| compound | symmetry | case | method | remark | substitution energy [eV] |
|---|---|---|---|---|---|
| monoclinic Y4CuSeS2 | P2/m, No. 10 | Sc_Y defect (next to 2 Cu, 3 S and 1 Se), substituted fraction x = 1/16 | r2SCAN+SOC | doubtful: it includes the strain energy of another functional's geometry | 0.45 |
| hexagonal YHBrI | P-6m2, No. 187 | La_Y defect (site 2 of 2), substituted fraction x = 1/8 | HSE06+D3(BJ) | - | -0.08 |
| cubic Y3Ni6Al2 | Im-3m, No. 229 | Hf_Y defect, substituted fraction x = 1/12 | PBEsol | - | 0.03 |
| tetragonal MgIn2Bi | P4/mmm, No. 123 | Ge_In defect, substituted fraction x = 1/16 | r2SCAN | doubtful: this method may have relaxed the cell to another structure than the given one | 0.46 |
| scheelite HfGeO4 | - | Re_Hf defect, substituted fraction x = 1/10 | r2SCAN+rVV10 | - | 9.52 |
| RhSnS | P-1 | Se substituting for S, 1 in 12 | PET-MAD-S 1.6 (machine-learned potential) | - | 0.20 |
| tetragonal Ba2Nb5O9 | P4/mmm, No. 123 | Sc_Nb defect (5-fold site), substituted fraction x = 1/10 | PET-OMat-S (machine-learned potential) | - | -2.42 |
| cubic ZrRh2Cu | Fm-3m, No. 225 | Ni_Cu defect, substituted fraction x = 1/8 | r2SCAN | - | 0.38 |
| hexagonal Nb2CN | P6_3/mmc, No. 194 | P_C defect, substituted fraction x = 1/8 | HSE06 | doubtful: it includes the strain energy of another functional's geometry | 0.22 |
| chalcopyrite CdSnAs2 | - | Te_Sn defect, substituted fraction x = 1/8 | r2SCAN+SOC | doubtful: it includes the strain energy of another functional's geometry | 2.11 |
| rhombohedral GeAs2Te4 | R-3m, No. 166 | Tl_Ge defect, substituted fraction x = 1/4 | HSE06 | doubtful: it includes the strain energy of another functional's geometry | -0.02 |
| PtSSe | - | Te_Se defect (site 3 of 4) in a sheet, substituted fraction x = 1/12 | r2SCAN | - | 0.20 |